Simulation summary

B3LYP-D4/C-PCM with no outer waters run on [Ce(C2HO4)(H2O)7]²⁺(aq), capped square antiprismatic, doublet, ligand bound by 2 carboxyl O, protonated at carboxyl O; ligand, in any protonation state: oxalate finished: shortest Ce–O(carboxyl) bond length = 2.499 angstrom, longest Ce–O(carboxyl) bond length = 2.687 angstrom, length of the shortest Ce–OH₂ bond = 2.585 angstrom, longest Ce–OH2 bond length = 2.618 angstrom